{"formula": "fluorinated monoclinic HfO2(001) surface with 7.6 bridging F atoms per nm²", "case": "N atom (bonded to 3 H, and to Hf of the surface; donating an H bond to O) of intact adsorbed NH3, surface coverage 0.95 nm⁻²", "xc": "HSE06 ΔSCF on r2SCAN+rVV10 geometries", "remark": "not checked against measurements; one of several forms of this termination; the surface is metastable, as it has a lower form", "nitrogen 1s core-electron binding energy shift (ΔCEBE) from N bonded to 3 H in gaseous NH3 [eV]": 0.83}
{"formula": "(2×1)-reconstructed Si(100) surface with each dimer atom capped by one F", "case": "N atom (bonded to 2 C and Sn, and to Si of the surface) of intact adsorbed Sn(NMe2)4, surface coverage 0.85 nm⁻²", "xc": "r2SCAN ΔSCF on r2SCAN+rVV10 geometries", "remark": "not checked against measurements; at best metastable, as a reacted form is lower", "N 1s core-level shift relative to N bonded to 2 C and Sn in gas-phase Sn(NMe2)4 [eV]": 2.00, "initial-state N 1s CLS (ref.: N bonded to 2 C and Sn in gas-phase Sn(NMe2)4) [eV]": 3.82, "screening contribution to the N 1s binding-energy shift relative to N bonded to 2 C and Sn in tetrakis(dimethylamido)tin vapour [eV]": -1.82}
{"formula": "gaseous tetrakis(isocyanato)silane (Si(NCO)4)", "case": "N atom (bonded to C and Si; one of 4 alike), in the isolated-molecule limit", "xc": "all-electron r2SCAN ΔSCF on r2SCAN+rVV10 geometries", "nitrogen 1s core-electron binding energy shift (ΔCEBE) from N bonded to 3 H in gaseous NH3 [eV]": 0.48}
{"formula": "clean InP(110) surface", "case": "N atom (bonded to 2 C and Si) of intact adsorbed SiMe2(NMe2)2, surface coverage 0.68 nm⁻²", "xc": "HSE06 ΔSCF on r2SCAN+rVV10 geometries", "remark": "not checked against measurements", "N 1s photoemission peak shift on the binding-energy scale, taking N coordinated to 2 C and one Si in vapor-phase SiMe2(NMe2)2 as zero [eV]": 0.04}
{"formula": "a-SiO2 with 2.1 OSiMe3/nm² and 2.1 OH/nm²", "case": "N atom (in C5H9N2, which has no bond to the surface; bonded to 3 C; one of 2 alike) of reacted 1,3-dimethylimidazol-2-ylidene (turned into C5H9N2 (with H from the slab, with no bond to the surface)), surface coverage 0.69 nm⁻²", "xc": "PBEsol ΔSCF on r2SCAN+rVV10 geometries", "remark": "not checked against measurements; one small patch, and a learned potential made the glass; the surface is metastable, as it has a lower form; other products may be lower", "N 1s binding energy shift with respect to the N atom bonded to 3 C in IMe vapour [eV]": 1.18}
{"formula": "Si3N4 on the polar faces of GaN", "case": "N atom (bonded to 3 Ga at 1.87 to 1.88 Å; 3.6 Å from the defect's centre; 0.8 Å into the GaN from the interface at the N face (000-1) of GaN) at a Si dangling bond (backed by three N) (charge 0; spin moment 1 μB; 1.0 Å into the amorphous Si3N4 from the interface at the N face (000-1) of GaN) in a stack", "xc": "r2SCAN ΔSCF on HSE06 geometries", "remark": "atoms' shifts narrowly missed their lab check; one small model of the interface; the mean of any spin-split line", "EB(N 1s) − ⟨EB⟩(N 1s inside defect-free GaN) [eV]": -0.85}
{"formula": "clean (0001) surface of cobalt", "case": "N atom (bonded to 3 H, and to Co of the surface) of intact adsorbed NH3, surface coverage 1.19 nm⁻²", "xc": "r2SCAN ΔSCF on r2SCAN+rVV10 geometries", "remark": "not checked against measurements", "XPS chemical shift of N 1s vs. N bonded to 3 H in NH3(g) (adsorbate-free surface work function added) [eV]": -0.57, "initial-state N 1s binding energy shift (vs. N bound to 3 H in gaseous NH3, work function of the adsorbate-free surface added) [eV]": 2.83, "final-state (FS) term of the N 1s CLS (ref. N bound to 3 H in NH3 gas, adsorbate-free surface WF added) [eV]": -3.40}
{"formula": "hydroxylated monoclinic ZrO2(-111) surface (4.5 bridging OH/nm²)", "case": "N atom (bonded to C and N, and to Zr of the surface) of intact adsorbed 1,2,4-triazole, surface coverage 0.75 nm⁻²", "xc": "r2SCAN ΔSCF on r2SCAN+rVV10 geometries", "remark": "not checked against measurements", "core-level N 1s binding-energy shift (relative to N bonded to C and N in gaseous triazole) [eV]": -0.70, "initial-state part of the N 1s shift (relative to N bonded to C and N in gaseous triazole) [eV]": 0.77, "final-state (screening) part of the N 1s shift (relative to N bonded to C and N in gaseous triazole) [eV]": -1.47}